Calculated properties

[MACE-MPA-0 (machine-learned potential)] Ge₂PdPt₃Si₂ (space group Pm): formation enthalpy = -0.57 eV/atom
[rev-vdW-DF2] CdI2-type hafnium(IV) selenide: volume = 25.2 Å³ per atom